{"compound": "Ga2TeS", "space_group": "P4/mmm", "system": "at 4 gigapascals", "method": "SCAN", "volume [Å^3/atom]": 21}
{"compound": "In2TeSe", "system": "free-standing 2D crystal, isotropic in-plane strain of +1%", "method": "LDA", "conduction-band effective mass [m_e]": 0.37}
{"compound": "TiSnPb2O6", "space_group": "P4/mmm", "method": "HSEsol", "calculated minimum vertical band gap [eV]": 3.296}
{"compound": "Cu4PtPdCo2", "space_group": "P4mm", "system": "at 15 gigapascals", "method": "PBE", "volume [Å^3/atom]": 12}
{"compound": "Al2NP", "space_group": "P3m1", "system": "biaxial ε_∥ = -1%, (0001) plane", "method": "PBEsol+D3(BJ)", "volume [Å^3/atom]": 15}
{"compound": "ZnLi6Mg", "space_group": "P4/mmm", "system": "in the MgAg6Zn lattice", "method": "r²SCAN", "average nearest-neighbor distance [Å]": 2.798, "⟨d_NN⟩ (Li site, 12-fold coordination) [Å]": 2.885}
{"compound": "PbAuNd", "space_group": "P6_3/mmc", "method": "PBEsol", "ρ_calc [g/cm^3]": 12.26, "average nearest-neighbor distance [Å]": 3.000, "unit-cell edge length a [Å]": 4.897, "cell length c [Å]": 7.152, "d_min(Au–any atom) [Å]": 2.827, "experiment": "a = 4.764, c = 7.628 Å (CaIn2 type, X-ray powder diffraction)"}
{"compound": "Mn2CdTe3", "space_group": "P3m1", "method": "PBE", "volume [Å^3/atom]": 26}